First-principles data

[optB88-vdW//r²SCAN+rVV10] a-Al₂O₃ slab with 7.2 surface OH per nm², reaction Mo(CO)6 → Mo(CO)5* + CO at a full inhibitor layer of HCOOH (bound by HCOOH + OH* → CHO2* + H2O; 4.5 per nm²), 1.11 nm² supercell (remark: not checked against measurements; one patch of a glass that a learned potential made; the slab has a lower form): final-state energy with products adsorbed, relative to reactants at infinite separation = 1.23 eV, ΔE, separated reactants → separated products = 1.46 eV
[rev-vdW-DF2//r²SCAN+rVV10] bare Mo(110), reaction Mo(CO)6 → Mo(CO)5* + CO* at a full inhibitor layer of 2,2,6,6-tetramethyl-3,5-heptanedione (enol) (bound by Hthd → C11H19O2* + ½ H2; 1.3 per nm²), less one molecule per cell,, 1.54 nm² cell (remark: not checked against measurements; from a constrained structure, not a true saddle): energy of the transition state with respect to the separated reactants = -4.69 eV, activation barrier relative to the adsorbed state = 0.05 eV, TS energy on the inhibited surface relative to that on the uninhibited surface, each at its best site = -0.07 eV